DFT results

FeAl5 in P21/m, point defect Fe(i)⁰, 36-atom cell, Fe-rich by DFT (r2SCAN) -> energy of formation 1.13 eV
Ga6AlAs7 in Imm2, point defect Ga(As)⁰ (site 3 of 4), 28-atom cell, from the pure elements by r2SCAN+D3(BJ) (remark: doubtful: it includes the strain energy of another functional's geometry) -> energy of formation 2.36 eV
ordered Cd0.75Zn0.25S0.125Se0.875 in P3m1, point defect V(Cd)⁰ (site 4 of 6), 48-atom cell, from the pure elements by DFT (PBEsol) -> energy of formation 3.03 eV
Ba5GaSi2 in I4/mcm, point defect Si(i)⁰, 32-atom cell, from the pure elements by hybrid DFT (HSE06) (remark: doubtful: it includes the strain energy of another functional's geometry) -> energy of formation 0.23 eV
Ni3Sb in Pm-3n, neutral Sb-on-Ni antisite, 32-atom cell, Ni-rich by PET-OMat-S (machine-learned potential) -> energy of formation 1.76 eV
PdZrWSe6, neutral W-on-Se antisite (site 3 of 6) in a sheet, 27-atom cell, from the pure elements by DFT (r2SCAN) -> energy of formation 2.73 eV
Zr3SnTe8 in P63mc, point defect Ar(i)⁰, 24-atom cell, from the pure elements by PET-OMAD-S (machine-learned potential) -> energy of formation 1.94 eV
Ga6AlP6As in R3m, point defect V(Ga)⁰ (site 3 of 6), 42-atom cell, from the pure elements by DFT (PBEsol) -> energy of formation 3.96 eV
PtGaSi in P4/nmm, point defect Ga(Si)⁰, 24-atom cell, from the pure elements by MS-B86bl (remark: doubtful: it includes the strain energy of another functional's geometry) -> energy of formation -0.14 eV
Ti5Te8 in C2/m, point defect V(Te)⁰ (site 1 of 3), 26-atom cell, Te-rich by DFT (PBEsol) -> energy of formation 3.13 eV
Nb3SnS6 in P6322, point defect S(Sn)⁰, 40-atom cell, from the pure elements by MACE-MPA-0 (machine-learned potential) -> energy of formation 1.70 eV
ordered HfS0.5Se1.5 in P3m1, point defect Se(S)⁰, 24-atom cell, from the pure elements by revTPSS (remark: doubtful: it includes the strain energy of another functional's geometry) -> energy of formation 0.33 eV
LaTi2AlO6 in Pmc21, point defect V(Al)⁰, 40-atom cell, from the pure elements by DFT (r2SCAN) -> energy of formation -0.82 eV
BaYMnS4 in #11, neutral yttrium-on-manganese antisite defect, 28-atom supercell, elemental reference states by r2SCAN+rVV10 (remark: doubtful: it includes the strain energy of another functional's geometry) -> energy of formation -2.10 eV
Mg2Pd4In3 in P-3m1, point defect V(In)⁰ (14-fold site), 36-atom cell, from the pure elements by r2SCAN+SOC (remark: doubtful: it includes the strain energy of another functional's geometry) -> energy of formation 0.68 eV
SnSi11 in C222, point defect Sn(Si)⁰ (site 5 of 5), 24-atom cell, Sn-rich by DFT (r2SCAN) -> energy of formation 0.75 eV